First-principles data

At the HSE06 hybrid DFT level, a neutral Mg-on-Sn antisite in MgIn2SnO6 in R3 (40-atom cell, from the pure elements) (remark: doubtful: it includes the strain energy of another functional's geometry) shows an E_form of 3.34 eV. According to N12-SX, BaBi2O6(11-20) surface in #162 (film thickness 11.2 Å) has a calculated E_g of 2.82 eV. When bulk BaBi2O6 (P-31m) is measured, the optical gap is 2.6 eV (diffuse reflectance). According to DFT (PBEsol), FeCo2Se4 in C2/m has an average DOS within approximately ±0.2 eV of the Fermi level of 0.677 states/eV per atom, a degree of spin polarisation around E_F of -15.96 % and a largest local magnetic moment (spin contribution) of 0.968 Bohr magnetons. According to DFT (PBEsol), AgAlCdTe3(010) surface in #8 (film thickness 4.4 Å) has a surface formation energy of 0.26 J m⁻².